| Crystal | Symmetry | Case | Method | Remark | Result |
|---|---|---|---|---|---|
| Mo3VS8 | Imm2 | +1.5% shear strain between [100] and [001] | PBE+D3(BJ) | - | DOS near EF (about ±0.4 eV) 0.243 states/eV per atom; strain energy 1.005 meV atom⁻¹; shearing stress (τ) 1.263 GPa |
| NaPb5 | P-421m | - | LDA (VWN) | - | DOS near EF (about ±0.4 eV) 0.422 states/eV per atom |
| YNi4B | P6/mmm | +3% uniaxial strain along [11-20], other dimensions held | DFT-r2SCAN | - | DOS near EF (about ±0.4 eV) 0.556 states/eV per atom |
| antimony | R-3m, rhombohedral | initial structure: P21/m | PBE+D3(BJ) | doubtful | DOS near EF (about ±0.4 eV) 0.423 states/eV per atom; energy difference ΔE with respect to the Pm-3m phase 9.43 meV atom⁻¹ |